At the transition-state theory on rev-vdW-DF2//r2SCAN+rVV10 level, the reaction C3H9OSi* + H2 → C3H10OSi + H* at a full inhibitor layer of (dimethylamino)trimethylsilane (bound by SiMe3(NMe2) + H* → SiC3H9* + C2H7N; 3.0 per nm²) on hydroxylated monoclinic ZrO₂ (1̄11) surface with a bridging OH density of 4.5 nm⁻² (lateral cell area 1.33 nm², under 10 Pa of gas) (remark: r2SCAN+rVV10 missed its lab check on layers' densities and losses) shows a Arrhenius activation energy of desorption of the gaseous product (250 °C) of 0.85 eV and a log10 of the rate constant of desorption of the gaseous product in s⁻¹ (250 °C) of 9.8.
At the transition-state theory on ωB97M-V//r2SCAN+rVV10 level, the reaction N-H* + AlMe3 → N-AlMe2* + CH4 (AlMe3 = trimethylaluminium) on a-Si₃N₄ with 4.3 NH₂/nm² and 4.3 NH/nm² (lateral cell area 1.16 nm², under 10 Pa of gas) (remark: not checked against measurements; its edge-sharing tetrahedra may be unusually reactive; one patch of a glass that a learned potential made; the slab has a lower form) shows a Arrhenius activation energy of desorption of the gaseous product (250 °C) of 0.09 eV and a log10 of the rate constant of desorption of the gaseous product in s⁻¹ (250 °C) of 12.6.
According to transition-state theory on ωB97M-V//r2SCAN+rVV10, the reaction Ru(acac)2(CO)2 → Ru(acac)2(CO)* + CO (Ru(acac)2(CO)2 = bis(acetylacetonato)dicarbonylruthenium) at a full inhibitor layer of acetic acid (bound by AcOH + OH* → C2H3O2* + H2O; 3.4 per nm²) on amorphous SiO2 with 4.1 OH per nm² (1.45 nm² cell, gas at 10 Pa) (remark: not checked against measurements; one patch of a glass that a learned potential made; the separated products may be too high; the slab has a lower form; with estimated vibrations) has a Arrhenius activation energy of desorption of the gaseous product (250 °C) of 0.42 eV and a log10 of the rate constant of desorption of the gaseous product in s⁻¹ (250 °C) of 11.8.
According to transition-state theory on r2SCAN+rVV10, the reaction O-H* + WCl5 → O-WCl4* + HCl on amorphous Al₂O₃ surface with an OH density of 7.2 nm⁻² (lateral cell area 1.11 nm², under 10 Pa of gas) (remark: not checked against measurements; one patch of a glass that a learned potential made; the slab has a lower form; with estimated vibrations) has a Arrhenius activation energy of desorption of the gaseous product (250 °C) of 0.32 eV, a log10 of the prefactor of desorption of the gaseous product in s⁻¹ (250 °C) of 15.8 and a log10 of the rate constant of desorption of the gaseous product in s⁻¹ (250 °C) of 12.7.
At the transition-state theory on ωB97M-V//r2SCAN+rVV10 level, the reaction OH* + CF3COOH → O2CCF3* + H2O on amorphous HfO2 with 6.7 OH per nm² (1.19 nm² cell, gas at 10 Pa) (remark: not checked against measurements; an upper limit; one patch of a glass that a learned potential made; with estimated vibrations) shows a Arrhenius activation energy of desorption of the gaseous product (250 °C) of 0.60 eV and a log10 of the rate constant of desorption of the gaseous product in s⁻¹ (250 °C) of 10.0.
At the transition-state theory on HSE06-D3(BJ)//r2SCAN+rVV10 level, the reaction O-H* + MoCp2H2 → O-MoH2(C5H5)* + CpH (MoCp2H2 = bis(cyclopentadienyl)dihydridomolybdenum) on amorphous WO3 with 4.1 OH per nm² (a model of tungsten's native oxide) (1.46 nm² cell, gas at 10 Pa) (remark: not checked against measurements; one patch of a glass that a learned potential made) shows a Arrhenius activation energy of desorption of the gaseous product (250 °C) of 1.22 eV and a log10 of the rate constant of desorption of the gaseous product in s⁻¹ (250 °C) of 7.2.
According to transition-state theory on optB88-vdW//r2SCAN+rVV10, the reaction Ru(tmm)(CO)3 → Ru(tmm)(CO)2* + CO (Ru(tmm)(CO)3 = tricarbonyl(trimethylenemethane)ruthenium) at a full inhibitor layer of pyridine (bound by pyridine + H* → C5H6N*; 1.4 per nm²) on amorphous TiO₂ surface with an OH density of 4.1 nm⁻² (lateral cell area 1.46 nm², under 10 Pa of gas) (remark: not checked against measurements; one patch of a glass that a learned potential made; the reference layer relaxed to a lower form; the separated products may be too high; with estimated vibrations) has a Arrhenius activation energy of desorption of the gaseous product (250 °C) of 0.26 eV and a log10 of the rate constant of desorption of the gaseous product in s⁻¹ (250 °C) of 11.8.